| formula | method | remark | energy of the Ru–vacancy complex on Rh sites above the most stable Ru configuration there [eV] |
|---|---|---|---|
| Ru diffusion along the Σ5 (210)[001] symmetric tilt grain boundary in fcc Rh | r²SCAN | this method missed its lab check; not relaxed in its magnetic state | 1.18 |